- CN adlayer on the Si-terminated Mo₅Si₃ (110) facet, 1.01 nm² cell: r2SCAN+rVV10//rev-vdW-DF2 (remark: not checked against measurements; the surface itself rearranges; at best metastable in rev-vdW-DF2; may be far too high, as forms that rebuild the surface were set aside) coverage-dependent average formation energy per adsorbate, θ = 13.9 nm⁻², relative to CH₄, NH₃ and H₂ in the gas phase 3.41 eV, coverage-dependent average formation energy per adsorbate, θ = 14.9 nm⁻², relative to CH₄, NH₃ and H₂ in the gas phase 3.63 eV
- adsorbed NH₂ on the (111) surface of molybdenum, 1.2 nm² cell: rev-vdW-DF2 average formation energy per adsorbate at a coverage of 0.8 nm⁻², relative to gas-phase NH₃ and H₂ -1.22 eV, average formation energy per adsorbate at a coverage of 3.3 nm⁻², relative to gas-phase NH₃ and H₂ -1.22 eV, average formation energy per adsorbate at a coverage of 5.8 nm⁻², relative to gas-phase NH₃ and H₂ -1.19 eV, average formation energy per adsorbate at a coverage of 7.5 nm⁻², relative to gas-phase NH₃ and H₂ -1.14 eV, average formation energy per adsorbate at a coverage of 9.2 nm⁻², relative to gas-phase NH₃ and H₂ -1.03 eV, average formation energy per adsorbate at a coverage of 11.6 nm⁻², relative to gas-phase NH₃ and H₂ -0.84 eV
- layer of C adatoms on the (0001) surface of Ti₅Si₃ with mixed Si-Ti termination, 1.44 nm² cell: r2SCAN+rVV10//rev-vdW-DF2 (remark: not checked against measurements; the surface itself rearranges; lies above a mixture of thinner and denser layers in rev-vdW-DF2; run without spin, with rev-vdW-DF2's change with spin added; the program warned about an electronic state) average formation energy per adsorbate at a coverage of 12.5 nm⁻², relative to gas-phase CH₄ and H₂ 1.46 eV
- acac adlayer/Al₃Sc(111) (Al/Sc termination), 1.16 nm² cell, acac: acetylacetonate: RPBE//rev-vdW-DF2 (remark: not checked against measurements) coverage-dependent average formation energy per adsorbate, θ = 0.9 nm⁻², relative to CH₄, H₂O and H₂ in the gas phase 5.31 eV, coverage-dependent average formation energy per adsorbate, θ = 1.7 nm⁻², relative to CH₄, H₂O and H₂ in the gas phase 5.31 eV, coverage-dependent average formation energy per adsorbate, θ = 2.6 nm⁻², relative to CH₄, H₂O and H₂ in the gas phase 5.56 eV
- layer of N adatoms on the (100) surface of CoSi with mixed Co-Si termination, 1.17 nm² cell: RPBE//rev-vdW-DF2 (remark: not checked against measurements; lies above a mixture of thinner and denser layers in rev-vdW-DF2) E_f per adsorbate at 5.1 nm⁻² (average, referenced to N₂(g)) 0.59 eV
- C₂H₅ adlayer on the Al-terminated θ-CuAl₂(001) surface, 1.46 nm² cell: RPBE//rev-vdW-DF2 (remark: not checked against measurements) average formation energy per adsorbate at a coverage of 0.7 nm⁻², relative to gas-phase CH₄ and H₂ 1.36 eV, average formation energy per adsorbate at a coverage of 1.4 nm⁻², relative to gas-phase CH₄ and H₂ 1.34 eV, average formation energy per adsorbate at a coverage of 2.7 nm⁻², relative to gas-phase CH₄ and H₂ 1.37 eV
- P/Rh(111) adlayer system with atomic P, 1.01 nm² cell: rev-vdW-DF2 average formation energy per adsorbate at a coverage of 1.0 nm⁻², relative to gas-phase PH₃ and H₂ -2.26 eV, average formation energy per adsorbate at a coverage of 4.0 nm⁻², relative to gas-phase PH₃ and H₂ -2.23 eV, average formation energy per adsorbate at a coverage of 6.0 nm⁻², relative to gas-phase PH₃ and H₂ -2.17 eV, average formation energy per adsorbate at a coverage of 7.9 nm⁻², relative to gas-phase PH₃ and H₂ -2.03 eV, average formation energy per adsorbate at a coverage of 9.9 nm⁻², relative to gas-phase PH₃ and H₂ -1.74 eV, average formation energy per adsorbate at a coverage of 11.9 nm⁻², relative to gas-phase PH₃ and H₂ -1.47 eV
- an adlayer of atomic B on Co(0001), 0.85 nm² cell: RPBE//rev-vdW-DF2 (remark: not checked against measurements; the surface itself rearranges; at best metastable in rev-vdW-DF2; lies above a mixture of thinner and denser layers in rev-vdW-DF2; may be far too high, as forms that rebuild the surface were set aside) average formation energy per adsorbate at a coverage of 11.8 nm⁻², relative to gas-phase BH₃ and H₂ -0.73 eV
- adlayer of EtCp on Si-terminated CoSi2(111), 1.49 nm² cell: optB88-vdW//rev-vdW-DF2 (remark: not checked against measurements) average formation energy per adsorbate at a coverage of 0.7 nm⁻², relative to gas-phase CH₄ and H₂ 6.32 eV, average formation energy per adsorbate at a coverage of 1.3 nm⁻², relative to gas-phase CH₄ and H₂ 6.35 eV, average formation energy per adsorbate at a coverage of 2.0 nm⁻², relative to gas-phase CH₄ and H₂ 6.34 eV, average formation energy per adsorbate at a coverage of 2.7 nm⁻², relative to gas-phase CH₄ and H₂ 6.41 eV, average formation energy per adsorbate at a coverage of 4.0 nm⁻², relative to gas-phase CH₄ and H₂ 6.54 eV, average formation energy per adsorbate at a coverage of 4.7 nm⁻², relative to gas-phase CH₄ and H₂ 6.80 eV
- CHC-covered Si-terminated TiSi(210) surface (cell axes b < c < a), 0.97 nm² cell: RPBE//rev-vdW-DF2 (remark: not checked against measurements; the surface itself rearranges) average formation energy per adsorbate at a coverage of 6.2 nm⁻², relative to gas-phase CH₄ and H₂ 3.91 eV, average formation energy per adsorbate at a coverage of 7.2 nm⁻², relative to gas-phase CH₄ and H₂ 4.03 eV, average formation energy per adsorbate at a coverage of 9.2 nm⁻², relative to gas-phase CH₄ and H₂ 4.15 eV
- Cl/Cu(111) adlayer system with atomic Cl, 0.9 nm² cell: r2SCAN+rVV10//rev-vdW-DF2 (remark: at best metastable in rev-vdW-DF2; lies above a mixture of thinner and denser layers in rev-vdW-DF2) E_f per adsorbate at 11.1 nm⁻² (average, referenced to Cl₂(g)) -1.49 eV
- SiH₃ adlayer on the Si-terminated NbSi₂ (101̄2) facet, 1.53 nm² cell: r2SCAN+rVV10//rev-vdW-DF2 (remark: not checked against measurements) average formation energy per adsorbate at a coverage of 0.7 nm⁻², relative to gas-phase SiH₄ and H₂ -1.04 eV, average formation energy per adsorbate at a coverage of 2.6 nm⁻², relative to gas-phase SiH₄ and H₂ -1.03 eV, average formation energy per adsorbate at a coverage of 3.9 nm⁻², relative to gas-phase SiH₄ and H₂ -0.95 eV, average formation energy per adsorbate at a coverage of 5.2 nm⁻², relative to gas-phase SiH₄ and H₂ -0.89 eV, average formation energy per adsorbate at a coverage of 6.5 nm⁻², relative to gas-phase SiH₄ and H₂ -0.72 eV, average formation energy per adsorbate at a coverage of 7.8 nm⁻², relative to gas-phase SiH₄ and H₂ -0.59 eV
- NH₂(ads) on RuSi(110) (CsCl structure type), mixed Ru–Si termination, 0.97 nm² cell: rev-vdW-DF2 (remark: not checked against measurements; at best metastable in rev-vdW-DF2; lies above a mixture of thinner and denser layers in rev-vdW-DF2) average formation energy per adsorbate at a coverage of 13.4 nm⁻², relative to gas-phase NH₃ and H₂ 0.19 eV
- an adlayer of CH3C on N-terminated ε-TaN(10-11), 1.12 nm² cell: rev-vdW-DF2 (remark: not checked against measurements; the surface itself rearranges) average formation energy per adsorbate at a coverage of 10.7 nm⁻², relative to gas-phase CH₄ and H₂ 2.32 eV
- an adlayer of atomic O on Si-terminated MnP-type RhSi(011) (axes b < a < c), 1.58 nm² cell: optB88-vdW//rev-vdW-DF2 (remark: not checked against measurements; the surface itself rearranges; may be far too high, as forms that rebuild the surface were set aside) E_f per adsorbate at 8.8 nm⁻² (average, referenced to O₂(g)) -2.74 eV, E_f per adsorbate at 10.1 nm⁻² (average, referenced to O₂(g)) -2.69 eV, E_f per adsorbate at 13.9 nm⁻² (average, referenced to O₂(g)) -2.63 eV
- Cl* adlayer on Si-terminated ZrSi₂(021) (cell axes c < a < b), 0.92 nm² cell: rev-vdW-DF2 (remark: not checked against measurements; the surface itself rearranges; at best metastable in rev-vdW-DF2; may be far too high, as forms that rebuild the surface were set aside) E_f per adsorbate at 12.0 nm⁻² (average, referenced to Cl₂(g)) -1.79 eV
- C5H5 adsorbed on Pt(111), 1.29 nm² cell: r2SCAN+rVV10//rev-vdW-DF2 (remark: not checked against measurements) average formation energy per adsorbate at a coverage of 0.8 nm⁻², relative to gas-phase CH₄ and H₂ 4.26 eV, average formation energy per adsorbate at a coverage of 1.6 nm⁻², relative to gas-phase CH₄ and H₂ 4.41 eV, average formation energy per adsorbate at a coverage of 2.3 nm⁻², relative to gas-phase CH₄ and H₂ 4.47 eV, average formation energy per adsorbate at a coverage of 3.1 nm⁻², relative to gas-phase CH₄ and H₂ 4.72 eV
- an adlayer of atomic H on Ni/Si-terminated NiSi(010) (axes b < a < c), 1.16 nm² cell: optB88-vdW//rev-vdW-DF2 (remark: not checked against measurements) E_f per adsorbate at 0.9 nm⁻² (average, referenced to H₂(g)) -0.45 eV, E_f per adsorbate at 3.5 nm⁻² (average, referenced to H₂(g)) -0.47 eV, E_f per adsorbate at 6.9 nm⁻² (average, referenced to H₂(g)) -0.47 eV, E_f per adsorbate at 10.4 nm⁻² (average, referenced to H₂(g)) -0.35 eV, E_f per adsorbate at 13.9 nm⁻² (average, referenced to H₂(g)) -0.26 eV, E_f per adsorbate at 17.3 nm⁻² (average, referenced to H₂(g)) -0.14 eV
- an adlayer of atomic F on Mo/N-terminated β-Mo2N(001), 1.08 nm² cell: rev-vdW-DF2 (remark: not checked against measurements; the surface itself rearranges; at best metastable in rev-vdW-DF2; may be far too high, as forms that rebuild the surface were set aside) E_f per adsorbate at 20.4 nm⁻² (average, referenced to F₂(g)) -3.06 eV
- an adlayer of SiCl on Si-terminated IrSi(011) (axes b < a < c), 1.57 nm² cell: r2SCAN+rVV10//rev-vdW-DF2 (remark: not checked against measurements; the surface itself rearranges; at best metastable in rev-vdW-DF2) coverage-dependent average formation energy per adsorbate, θ = 10.8 nm⁻², relative to SiH₄, HCl and H₂ in the gas phase -1.30 eV
- an adlayer of Cp on Ni(111), 0.85 nm² cell: rev-vdW-DF2 (remark: not checked against measurements; at best metastable in rev-vdW-DF2; a forced packing, past saturation) average formation energy per adsorbate at a coverage of 4.7 nm⁻², relative to gas-phase CH₄ and H₂ 5.52 eV
- adlayer of TiCp on Al-terminated γ-TiAl(110), 1.83 nm² cell: r2SCAN+rVV10//rev-vdW-DF2 (remark: not checked against measurements; the energy of spin polarization is rev-vdW-DF2's; the program warned about an electronic state; the slab's lower magnetic state isn't used) mean energy of formation per adsorbate from Ti(s), CH₄(g) and H₂(g) at 4.4 per nm² 4.92 eV
- an adlayer of SiH on Mo/Si-terminated tetragonal MoSi2(110), 1.25 nm² cell: r2SCAN+rVV10//rev-vdW-DF2 (remark: not checked against measurements) average formation energy per adsorbate at a coverage of 13.6 nm⁻², relative to gas-phase SiH₄ and H₂ -0.30 eV, average formation energy per adsorbate at a coverage of 16.8 nm⁻², relative to gas-phase SiH₄ and H₂ 0.12 eV
- an adlayer of SiF on Si/Ti-terminated C54-TiSi2(131) (axes a < b < c), 1.11 nm² cell: r2SCAN+rVV10//rev-vdW-DF2 (remark: not checked against measurements) coverage-dependent average formation energy per adsorbate, θ = 3.6 nm⁻², relative to HF, SiH₄ and H₂ in the gas phase -1.88 eV, coverage-dependent average formation energy per adsorbate, θ = 5.4 nm⁻², relative to HF, SiH₄ and H₂ in the gas phase -1.81 eV, coverage-dependent average formation energy per adsorbate, θ = 7.2 nm⁻², relative to HF, SiH₄ and H₂ in the gas phase -1.68 eV, coverage-dependent average formation energy per adsorbate, θ = 9.0 nm⁻², relative to HF, SiH₄ and H₂ in the gas phase -1.62 eV, coverage-dependent average formation energy per adsorbate, θ = 10.9 nm⁻², relative to HF, SiH₄ and H₂ in the gas phase -1.49 eV, coverage-dependent average formation energy per adsorbate, θ = 12.7 nm⁻², relative to HF, SiH₄ and H₂ in the gas phase -1.38 eV
- Ni adlayer on the mixed Al/Ni-terminated NiAl(110) surface, 0.94 nm² cell: optB88-vdW//rev-vdW-DF2 (remark: not checked against measurements; the program warned about an electronic state) mean formation energy per adsorbate at 22.4 per nm², against Ni(s) 0.28 eV
- an adlayer of CH3O on Si-terminated TaSi2(10-12), 1.53 nm² cell: r2SCAN+rVV10//rev-vdW-DF2 (remark: not checked against measurements; the surface itself rearranges; lies above a mixture of thinner and denser layers in rev-vdW-DF2) coverage-dependent average formation energy per adsorbate, θ = 7.9 nm⁻², relative to CH₄, H₂O and H₂ in the gas phase 0.20 eV
- B/Ir(211) adlayer system with atomic B, 1.09 nm² cell: optB88-vdW//rev-vdW-DF2 (remark: the surface itself rearranges; lies above a mixture of thinner and denser layers in rev-vdW-DF2) average formation energy per adsorbate at a coverage of 14.6 nm⁻², relative to gas-phase BH₃ and H₂ -1.22 eV, average formation energy per adsorbate at a coverage of 16.4 nm⁻², relative to gas-phase BH₃ and H₂ -1.19 eV, average formation energy per adsorbate at a coverage of 21.9 nm⁻², relative to gas-phase BH₃ and H₂ -1.09 eV
- an adlayer of NH on Al/Co-terminated CoAl(110), 0.91 nm² cell: r2SCAN+rVV10//rev-vdW-DF2 (remark: not checked against measurements; the slab's lower magnetic state isn't used) average formation energy per adsorbate at a coverage of 1.1 nm⁻², relative to gas-phase NH₃ and H₂ -0.53 eV, average formation energy per adsorbate at a coverage of 4.4 nm⁻², relative to gas-phase NH₃ and H₂ -0.65 eV, average formation energy per adsorbate at a coverage of 6.6 nm⁻², relative to gas-phase NH₃ and H₂ -0.62 eV, average formation energy per adsorbate at a coverage of 14.3 nm⁻², relative to gas-phase NH₃ and H₂ 0.06 eV
- adlayer of atomic Sc on Sc/Si-terminated ScSi(010) (axes c < a < b), 1.16 nm² cell: rev-vdW-DF2 (remark: not checked against measurements; lies above a mixture of thinner and denser layers in rev-vdW-DF2) mean formation energy per adsorbate at 3.4 per nm², against Sc(s) 0.64 eV, mean formation energy per adsorbate at 8.6 per nm², against Sc(s) 0.27 eV
- an adlayer of RuCp on Ru(0001), 1.59 nm² cell: r2SCAN+rVV10//rev-vdW-DF2 (remark: not checked against measurements) mean energy of formation per adsorbate from Ru(s), CH₄(g) and H₂(g) at 0.6 per nm² 5.45 eV, mean energy of formation per adsorbate from Ru(s), CH₄(g) and H₂(g) at 1.3 per nm² 5.50 eV, mean energy of formation per adsorbate from Ru(s), CH₄(g) and H₂(g) at 1.9 per nm² 5.50 eV, mean energy of formation per adsorbate from Ru(s), CH₄(g) and H₂(g) at 2.5 per nm² 5.52 eV, mean energy of formation per adsorbate from Ru(s), CH₄(g) and H₂(g) at 3.1 per nm² 5.65 eV, mean energy of formation per adsorbate from Ru(s), CH₄(g) and H₂(g) at 3.8 per nm² 5.70 eV
- adlayer of TaCp on Al-terminated Al3Ta(110), 1.86 nm² cell: optB88-vdW//rev-vdW-DF2 (remark: not checked against measurements; lies above a mixture of thinner and denser layers in rev-vdW-DF2; the program warned about an electronic state) mean energy of formation per adsorbate from Ta(s), CH₄(g) and H₂(g) at 3.2 per nm² 4.87 eV
- Cl adatoms on the Ni-terminated (100) surface of δ-Ni₂Si (axes b < a < c), 1.05 nm² cell: r2SCAN+rVV10//rev-vdW-DF2 (remark: not checked against measurements; the surface itself rearranges; at best metastable in rev-vdW-DF2) E_f per adsorbate at 11.5 nm⁻² (average, referenced to Cl₂(g)) -1.52 eV, E_f per adsorbate at 12.4 nm⁻² (average, referenced to Cl₂(g)) -1.32 eV